Simulation summary

| Formula | Symmetry | Theory | Remark | Mixing energy relative to SnGeSi$_{10}$ and PbGeSi$_{10}$ in the Cm structure [meV atom⁻¹] |
|---|---|---|---|---|
| Ge$_2$PbSi$_{20}$Sn | No. 1 | PBE | doubtful: it includes the strain energy of another functional's geometry | -0.123 |